| crystal | symmetry | case | functional | remark | shear strain (engineering) at peak stress [%] |
|---|---|---|---|---|---|
| rhenium (Re) | P6_3/mmc | sheared along [-12-10] on (10-10), cell otherwise free to relax | PBEsol | not checked against measurements; in r2SCAN the structure is unstable, or nearly so, even before it's strained; earlier instabilities weren't tested | 16.6 |